When the Li interstitial (Liᵢ) in zinc oxide (charge +1, C3v symmetry) is calculated with r2SCAN, the mean separation of the defect's lithium atom from 3 neighbouring oxygen atoms is 1.926 Å and the total spin moment m_spin is 0 Bohr magnetons.

We ran r2SCAN+rVV10 on isolated Cd atom on substrate-free 1H-WSe₂ single layer with two side-by-side through-thickness Se divacancies (remark: not checked against measurements) and found that its through-plane migration barrier across the sheet from the landing site is 1.15 eV and its barrier to cross the sheet from its most stable binding site is 1.32 eV.